DFT results

Mg2Pd5Sn (space group Pbam), (041) facet by r²SCAN -> surface energy per unit area 1.31 J m⁻²
CaZn2As2 (space group P-3m1) by r2SCAN+rVV10 -> magnetic moment 0.00 μB per atom